First-principles data

Compound  Symmetry  System  Method  Remark  Result
PdPt5Zn2  Pbam  Cu atom occupying a Zn lattice site, site fraction 1/8  r2SCAN+D3(BJ)  doubtful: it includes the strain energy of another functional's geometry  substitution energy 0.98 eV
Ba2Se3Sr2Te  Pmmm  -  DFT-PBEsol  -  volume 34.4 Å³/atom
GaIn2N8Sc5  Cm  neutral vacant In site (site 2 of 2), 32-atom supercell, elemental reference states  DFT (LDA)  doubtful: it includes the strain energy of another functional's geometry  formation energy 5.50 eV
NTiV  P3m1  -  HISS  -  density of states within about 0.4 eV of the Fermi level 0.274 states/eV per atom
CoPt4Ni  P4/mmm  (110) surface, 5.7 Å film  DFT-HSE06  doubtful  work function 5.16 eV
D03 Fe3Ga  Fm-3m  Sc substituting for Ga, 25% Sc  DFT-r2SCAN  -  density of states within about 0.4 eV of the Fermi level 0.615 states/eV per atom; spin polarisation near the Fermi level -50.20 %; net spin moment of the cell 29.74 μB; largest spin moment on one atom 2.795 μB
CrV5W2(100) surface  I4/mmm  slab thickness = 4.2 Å  DFT-PBEsol  -  surface energy 3.07 J/m2
AlLa3O  Pm-3m  neutral H interstitial, supercell size: 40 atoms  DFT-PBEsol  -  density of states within about 0.4 eV of the Fermi level 0.682 states/eV per atom